Calculated properties

Crystal; Symmetry; Functional; States at the Fermi level [per eV per atom]
Pd6CuAl5; Immm, orthorhombic; r2SCAN; 0.34